Simulation summary

We ran HSE06, on the structure from r2SCAN+U on LiCr(TeO3)2 (space group P3) and found that its high-frequency dielectric constant is 3.96.
We ran HSE06, on the structure from r2SCAN+U on Nb2NiO6 (space group Pbcn) and found that its high-frequency dielectric constant is 4.97.
We ran r2SCANh on AlIn2N3 (space group Cc) and found that its high-frequency dielectric constant is 5.87, its frequency of the lowest-lying optic mode at the zone centre is 97 cm^-1 and its top of the phonon spectrum at Γ with the LO–TO correction applied is 754 cm^-1.
We ran DFT-r2SCAN on BiLiS2 (space group R-3m) and found that its high-frequency dielectric constant is 8.66, its frequency of the lowest-lying optic mode at the zone centre is 55 cm^-1, its top of the phonon spectrum at Γ with the LO–TO correction applied is 332 cm^-1, its frequency of the softest polar mode is 55 cm^-1 and its static birefringence Δn(0) is 10.61.